Computed values

Q: What does DFT-r2SCAN give for the recoil ejection of HfF from the surface of clean amorphous HfO2 after replacing O with 2 F at 2.5 nm⁻² (outward-normal kick to the whole HfF group incl. shared ligands, 3 Hf-O, 3 Hf-F and 1 F-Hf bonds to the surface, Hf 2.83 Å below the highest atom, 1.19 nm² cell, 0 K) (remark: a learned potential made the glass)?
A: The average QTAIM charge of the F atoms directly bonded to it before the impulse is -0.76 e, the average QTAIM charge of the Hf atoms directly bonded to it before the impulse is 2.67 e and the average QTAIM charge of the O atoms directly bonded to it before the impulse is -1.26 e.